Simulation summary

## monoclinic Y₂Ge₂O₇ (110) surface (C2/m), slab: large
the study of adsorption in HSE06+D4 (starting from r2SCAN's structures) results
adsorption energy of OH by HSE06+D4: 1.88 eV

## monoclinic Ca₄Ti₃O₁₀ (100) surface (P2₁/c)
the study of adsorption in HSE06+D4 (starting from r2SCAN's structures) results
adsorption energy of OH by HSE06+D4: 1.39 eV

## trigonal Sn₅Ta₄O₁₅ (0001) surface (P3̄m1), slab: large
the study of adsorption in HSE06+D4 (starting from r2SCAN's structures) results
adsorption energy of OH by HSE06+D4: 1.53 eV

## rhombohedral NiHfW₃O₁₂ (011̄2) surface (R3̄), slab: large
the study of adsorption in HSE06+D4 (starting from r2SCAN's structures) results
adsorption energy of OH by HSE06+D4: 1.36 eV

## alpha-Mg₂V₂O₇ (010) surface
the study of adsorption in HSE06+D4 (starting from r2SCAN's structures) results
adsorption energy of OH by HSE06+D4: 2.30 eV

## rhombohedral RbNb₃Mo₂O₁₄ (0001) surface (R3̄m), slab: large
the study of adsorption in HSE06+D4 (starting from r2SCAN's structures) results
adsorption energy of OH by HSE06+D4: 2.53 eV

## monoclinic SnO₂ (011) surface (P2₁/c), slab: large
the study of adsorption in HSE06+D4 (starting from r2SCAN's structures) results
adsorption energy of OH by HSE06+D4: 1.32 eV

## Ba8Ni3Ta4O24 (R-3m), (0001) surface, slab: large
the study of adsorption in HSE06+D4 (starting from r2SCAN's structures) results
adsorption energy of OH by HSE06+D4: 2.09 eV